First-principles data

According to r2SCAN on HSE06 geometries, Y on the Hf site (YHf) in o-hafnium oxide (Pca21) (charge 0, spin 1/2, about C1 symmetry, nucleus: O with 2 Hf at 2.02 to 2.13 Å and 1 Y at 2.43 Å, 2.34 Å from the atom with the most spin) (remark: a lower, rearranged state exists; the defect's images may have set the spin's place; the electron may be partly the host's own) has a ¹⁷O CQ of -5.62 MHz and an atomic spin population (Voronoi partitioning) of 0.356 electrons.
According to r2SCAN on HSE06 geometries, Mn on Al's site in α-Al2O3 (R-3c) (charge 0, spin 2, about C1 symmetry, nucleus: O with 3 Al at 1.83 to 1.97 Å and 1 Mn at 2.07 Å, 2.07 Å from the atom with the most spin) has a ¹⁷O CQ of 2.37 MHz and an atomic spin population (Voronoi partitioning) of 0.052 electrons.